* simple cubic Sb: DFT-r2SCAN highest zone-centre vibration of the computed cell 85.79 cm⁻¹
* In<sub>4</sub>Se<sub>3</sub>S [P-6m2]: PET-OMAD-S+D3(BJ) (machine-learned potential) highest zone-centre vibration of the computed cell 276.1 cm⁻¹, energy relative to the P3m1 order with 17% unlike pairs 0.024 meV/atom
* ZnO [R-3m], lattice fixed to that of NiO: DFT-PBE highest zone-centre vibration of the computed cell 555.9 cm⁻¹
* In [R-3m]: DFT-r2SCAN (remark: doubtful: the k-mesh, or the interpolation on it, may be too coarse) highest zone-centre vibration of the computed cell 135.9 cm⁻¹